F9O3V4 (space group #1) was studied in HSE, where its largest magnitude of the magnetisation integrated over one V-centred atomic sphere equals 1.44 μ_B and its largest magnitude of the magnetisation integrated over one O-centred atomic sphere equals 0.18 μ_B.

IO6PdSr (space group #5) was studied in r²SCAN, where its conduction-band density-of-states effective mass equals 8.7 m0, its N_C (300 K) equals 6.4e+20 cm⁻³, its spacing of the two lowest conduction bands in the spin channel of the CBM equals 0.16 eV, its m_h* equals 25 m0, its density of states effective mass of holes equals 16 m0 and its effective density of states at the valence band edge at 300 K equals 1.5e+21 cm⁻³.

CrPd12Pt3 (space group P4/mmm) was studied in r²SCAN, where its density of states at the Fermi level equals 1.34 per eV per atom.

Within r²SCAN, post-perovskite F3MgNa is found to have a B/G ratio of 1.85, a longitudinal speed of sound of 6.23 km s⁻¹, a shear wave velocity of 3.49 km s⁻¹, a Debye sound velocity v_D of 3.89 km s⁻¹, a Debye temperature of 522 K and a κ_L,min of 1.5 W m⁻¹ K⁻¹.

ordered TaW0.8Mo0.2 (space group #123) was studied in r²SCAN, where its reflectance at 450 nm equals 49 %, its reflectance at 550 nm equals 48 %, its reflectance at 633 nm equals 54 % and its reflectance at 650 nm equals 56 %.

Within r²SCAN, La2NiSi3 (space group #191) is found to have an unscreened free-carrier plasma energy ħω_p of 2.79 eV, an unscreened plasma energy (minimum over polarisation directions) of 2.64 eV, a lowest bulk plasmon energy of 14.06 eV, a solar-weighted absorptance of an optically thick sample of 51 %, a visible light transmittance of a 10 nm film of 25 % and a hyperbolic bandwidth of 0.00 eV.

In3La3Zn2 (space group #71) was studied in r²SCAN, where its per-atom electron population of the occupied In(5s) states equals 1.2, its band center ε_5s − E_F of occupied In states equals -5.37 eV, its per-atom electron population of the occupied In(5p) states equals 2.2 and its band center ε_5p − E_F of occupied In states equals -1.84 eV.

Within r2SCAN+U, CeO8S2Tl (space group #166) is found to have an absolute local spin moment on Ce including SOC of 0.96 μ_B and a total spin moment M_spin with spin–orbit coupling (SOC) of 0.99 μB per formula unit.